Computed values

Task: estimate the strained cells' stresses (r2SCAN+rVV10) result for OsW2Te4 (P-1) (temperature: 600, bands: hse06, carriers: electrons, doping: 19).
Answer: longitudinal elastic constant supplied to AMSET 92 GPa